Calculated properties

Task: estimate the PW6B95-D3(BJ)//ωB97X-D3(BJ) result for the vapor-phase conversion of Pt(CH3)2(CO) into Pt(C2H5)(CH3)2I(CO) via CH3CH2I oxidative addition (remark: the same calculation in ωB97M-V missed its lab check on transition metals' reaction enthalpies; the path may end in a higher isomer of the product).
Answer: reaction enthalpy at 298 K -71.7 kJ/mol

Task: estimate the PW6B95-D3(BJ)//ωB97X-D3(BJ) result for the gas-phase protolysis NbCp(CO)4 + HCOOH → Nb(HCOO)(CO)4 + CpH (remark: the same calculation in ωB97M-V missed its lab check on transition metals' reaction enthalpies).
Answer: reaction enthalpy at 298 K 100.6 kJ/mol

Q: What does PW6B95-D3(BJ)//ωB97X-D3(BJ) give for the gas-phase protolysis Ni(CH2CHCH2)Cp + CH3CH2OH → Ni(CH2CHCH2)(CH3CH2O) + CpH (remark: the same calculation in ωB97M-V missed its lab check on transition metals' reaction enthalpies)?
A: The reaction enthalpy at 298 K is 133.0 kJ/mol.

Q: What does ωB97M-V//ωB97X-D3(BJ) give for the gas-phase silylation SiH2I2 + SiH2Cl2 → SiHCl2SiHI2 + H2 (remark: not checked against measurements)?
A: The reaction enthalpy at 298 K is 11.0 kJ/mol, the Gibbs energy of reaction at 100 °C and 1 bar is 27.5 kJ/mol, the Gibbs energy of reaction at 200 °C and 1 bar is 32.5 kJ/mol, the Gibbs energy of reaction at 300 °C and 1 bar is 37.4 kJ/mol and the Gibbs energy of reaction at 400 °C and 1 bar is 42.1 kJ/mol.

Q: What does PW6B95-D3(BJ)//ωB97X-D3(BJ) give for the ligand redistribution SiCl(CH2CH3)2(CH3)(g) + Zn(C2H5)2(g) → SiCl(CH2CH3)3(g) + Zn(C2H5)(CH3)(g) (remark: not checked against measurements)?
A: The reaction enthalpy at 298 K is -10.6 kJ/mol.

Task: estimate the r2SCAN-D4//ωB97X-D3(BJ) result for the gas-phase oxidative addition Ru(C2H5)Cp(CO) + HBr → RuH(C2H5)CpBr(CO) (remark: the same calculation in ωB97M-V missed its lab check on transition metals' reaction enthalpies; a species has a lower, rearranged form).
Answer: reaction enthalpy at 298 K -75.1 kJ/mol

Task: estimate the CCSD(T)//ωB97X-D3(BJ) result for the gas-phase exchange SiH2(CH3)(N(CH3)2) + AlH3 = SiH3N(CH3)2 + AlH2(CH3) (remark: not checked against measurements).
Answer: reaction enthalpy at 298 K 2.6 kJ/mol

Task: estimate the CCSD(T)//ωB97X-D3(BJ) result for the ligand redistribution InHF2(g) + AlH3(g) → InH2F(g) + AlH2F(g) (remark: not checked against measurements).
Answer: reaction enthalpy at 298 K -134.5 kJ/mol

Q: What does PBE0-D3(BJ)//ωB97X-D3(BJ) give for the gas-phase conversion of Rh(NH2)2Cl to Rh(NH2)3 via protonolysis by NH3 with release of HCl (remark: the same calculation in ωB97M-V missed its lab check on transition metals' reaction enthalpies)?
A: The reaction enthalpy at 298 K is 54.5 kJ/mol.

Task: estimate the PBE0-D3(BJ)//ωB97X-D3(BJ) result for the gas-phase conversion of ReCl5 to Re(HCOO)Cl4 via protonolysis by HCOOH with release of HCl (remark: the same calculation in ωB97M-V missed its lab check on transition metals' reaction enthalpies; strong spin-orbit coupling is left out).
Answer: reaction enthalpy at 298 K 9.1 kJ/mol

Task: estimate the r2SCAN-D4//ωB97X-D3(BJ) result for the gas-phase abstraction Pt(MeCp)(CH3)3 + F → Pt(MeCp)(CH2)(CH3)2 + HF (remark: the same calculation in ωB97M-V missed its lab check on transition metals' reaction enthalpies).
Answer: reaction enthalpy at 298 K -160.6 kJ/mol

Q: What does ωB97M-V//ωB97X-D3(BJ) give for the gas-phase conversion of SiH2I2 to SiH2IOC(CH3)(O) via protonolysis by CH3C(O)OH with release of HI?
A: The reaction enthalpy at 298 K is -12.7 kJ/mol, the Gibbs energy of reaction at 100 °C and 1 bar is -5.9 kJ/mol, the Gibbs energy of reaction at 200 °C and 1 bar is -3.9 kJ/mol, the Gibbs energy of reaction at 300 °C and 1 bar is -2.1 kJ/mol and the Gibbs energy of reaction at 400 °C and 1 bar is -0.3 kJ/mol.

Task: estimate the PW6B95-D3(BJ)//ωB97X-D3(BJ) result for the vapor-phase conversion of Ir(CH2CHCH2)(CO)2 into Ir(CH2CHCH2)(C2H5)I(CO)2 via CH3CH2I oxidative addition (remark: the same calculation in ωB97M-V missed its lab check on transition metals' reaction enthalpies; the path may end in a higher isomer of the product).
Answer: reaction enthalpy at 298 K -76.8 kJ/mol

Q: What does PW6B95-D3(BJ)//ωB97X-D3(BJ) give for the vapor-phase abstraction reaction of Si(OCH3)4 with chlorine atoms producing Si(OCH2)(OCH3)3 and HCl?
A: The reaction enthalpy at 298 K is -28.4 kJ/mol.

Task: estimate the PW6B95-D3(BJ)//ωB97X-D3(BJ) result for the homogeneous gas reaction Nb(CH3O)5 + NH2 → Nb(CH3O)4(HCHO) + NH3 (abstraction route) (remark: the same calculation in ωB97M-V missed its lab check on transition metals' reaction enthalpies).
Answer: reaction enthalpy at 298 K -65.9 kJ/mol

Task: estimate the r2SCAN-D4//ωB97X-D3(BJ) result for the ligand redistribution Ti(CH3)3Br(g) + Al(CH3)3(g) → Ti(CH3)4(g) + Al(CH3)2Br(g) (remark: not checked against measurements).
Answer: reaction enthalpy at 298 K 32.6 kJ/mol

Task: estimate the ωB97M-V//ωB97X-D3(BJ) result for the gas-phase reaction Ru(C2H5)Cp(CO)2 + Si(NH2)(OSiH3)3 → Ru(NH2)Cp(CO)2 + Si(OSiH3)3(CH2CH3) (second reactant: a molecular model of an amino group on oxide; surface modeled: silicon oxynitride) (remark: not checked against measurements).
Answer: reaction enthalpy at 298 K 91.6 kJ/mol, Gibbs energy of reaction at 100 °C and 1 bar 89.2 kJ/mol, Gibbs energy of reaction at 200 °C and 1 bar 88.9 kJ/mol, Gibbs energy of reaction at 300 °C and 1 bar 88.7 kJ/mol and Gibbs energy of reaction at 400 °C and 1 bar 88.6 kJ/mol

Task: estimate the PBE0-D3(BJ)//ωB97X-D3(BJ) result for the gas-phase conversion of MoO2(NH2)Cl to MoO2(NH2)2 via protonolysis by NH3 with release of HCl (remark: the same calculation in ωB97M-V missed its lab check on transition metals' reaction enthalpies).
Answer: reaction enthalpy at 298 K 62.1 kJ/mol

Task: estimate the CCSD(T)//ωB97X-D3(BJ) result for the vapor-phase conversion of RhCl3 into Rh(C2H5)Cl3I via CH3CH2I oxidative addition (remark: the same calculation in ωB97M-V missed its lab check on transition metals' reaction enthalpies; a ground state's spin is unsure; a large T1 diagnostic; a species has a lower, rearranged form).
Answer: reaction enthalpy at 298 K -48.0 kJ/mol

Task: estimate the ωB97M-V//ωB97X-D3(BJ) result for the vapor-phase conversion of Rh(CH2CHCH2)(CO)2 into RhH(CH2CHCH2)(PH2)(CO)2 via PH3 oxidative addition (remark: this method missed its lab check on transition metals' reaction enthalpies; a species has a lower, rearranged form).
Answer: reaction enthalpy at 298 K 19.6 kJ/mol, Gibbs energy of reaction at 100 °C and 1 bar 76.2 kJ/mol, Gibbs energy of reaction at 200 °C and 1 bar 91.5 kJ/mol, Gibbs energy of reaction at 300 °C and 1 bar 106.6 kJ/mol and Gibbs energy of reaction at 400 °C and 1 bar 121.5 kJ/mol

Q: What does r2SCAN-D4//ωB97X-D3(BJ) give for the silylation channel of the gas-phase ZrF4 + Si2Cl6 reaction leading to Zr(SiCl3)F3 + SiCl3F (remark: not checked against measurements; an atom bridges the metal and another atom in the product)?
A: The reaction enthalpy at 298 K is 74.3 kJ/mol.

Task: estimate the PBE0-D3(BJ)//ωB97X-D3(BJ) result for the gas-phase conversion of RuHCl(CO)3 to RuH2(CO)3 via protonolysis by H2 with release of HCl (remark: the same calculation in ωB97M-V missed its lab check on transition metals' reaction enthalpies).
Answer: reaction enthalpy at 298 K 76.9 kJ/mol

Q: What does ωB97M-V//ωB97X-D3(BJ) give for the abstraction reaction Ni(dmap)2 + CH3 -> Ni(CH3N(CH3)CH2CH(CH2)O)(dmap) + CH4 (gas phase) (dmap: 1-dimethylamino-2-propoxide) (remark: this method missed its lab check on transition metals' reaction enthalpies)?
A: The reaction enthalpy at 298 K is -10.7 kJ/mol, the Gibbs energy of reaction at 100 °C and 1 bar is -14.2 kJ/mol, the Gibbs energy of reaction at 200 °C and 1 bar is -15.0 kJ/mol, the Gibbs energy of reaction at 300 °C and 1 bar is -15.8 kJ/mol and the Gibbs energy of reaction at 400 °C and 1 bar is -16.6 kJ/mol.

Task: estimate the ωB97M-V//ωB97X-D3(BJ) result for the gas-phase conversion of HfCl4 to Hf(CH3CH2O)Cl3 via protonolysis by CH3CH2OH with release of HCl (remark: this method missed its lab check on transition metals' reaction enthalpies).
Answer: reaction enthalpy at 298 K -9.3 kJ/mol, Gibbs energy of reaction at 100 °C and 1 bar -8.6 kJ/mol, Gibbs energy of reaction at 200 °C and 1 bar -7.7 kJ/mol, Gibbs energy of reaction at 300 °C and 1 bar -6.7 kJ/mol and Gibbs energy of reaction at 400 °C and 1 bar -5.8 kJ/mol